{"compound": "metal-insulator-metal stack of monoclinic (010) HfO2 with (001) TiN electrodes and an additional oxygen dose of 7.5 × 10¹⁴ atoms/cm²", "system": "Ti atom (bonded to 3 O at 1.85 to 2.17 Å, 3 N at 2.05 to 2.63 Å and 1 F at 2.47 Å; bonded to the added F; 0.9 Å outside the electrode's outer plane) at interstitial F (0.6 Å outside the electrode's outer plane) in a stack", "method": "LAK ΔSCF on r²SCAN geometries", "remark": "atoms' shifts narrowly missed their lab check; one small model of the interface; includes a wider rearrangement of the stack; atoms move off their sites", "defect-induced shift in the Ti 2p binding energy of the same atom [eV]": -0.18}